Computed values

With HSEsol, we obtain for a (100) surface slab of ZrMgSb (ca. 11 Å thick, in the ordered crystal's own setting, outermost Mg sites occupied by In) an E_vac − E_F of 4.1 eV.
Calculations on a (11-20) slab of NbCrCN (space group R3m, no. 160) (9.2 Å thick film) with GGA-PBEsol yield an E_vac − E_F of 4.1 eV.
Calculations on S substituting for F (site 2 of 3) in K2CrOF5 (space group Cmcm) (5% S) with r²SCAN yield a total spin moment per cell of 5 μB and a maximum site-projected spin moment of 2.326 μB.
Calculations on a (10-10) slab of VMoC2 (space group P-3m1, no. 164) (5.0 Å thick film) with PBEsol+DMFT yield a largest long-lived d-shell local moment in the paramagnetic state of 0.156 μB, a max. d-shell μ_inst of 1.760 μB and a quasiparticle mass enhancement 1/Z of 1.170.